First-principles data

Within SevenNet-0 (machine-learned potential), tetragonal RbBrF (space group I4/mmm) is found to have a volume of 28.7 Å³/atom.
orthorhombic VHfTaC3 (space group Imm2) was studied in PET-OMAD-S (machine-learned potential), where its volume equals 10.7 Å³/atom.
Within hybrid DFT (HSE06), In5P2AsBi2 (space group R3m) (on the lattice of In5P2AsSb2) is found to have a calculated band gap of 0.00 eV.
delafossite YCuO2 (space group R-3m) was studied in PBEsol+U, where its volume equals 15.1 Å³/atom.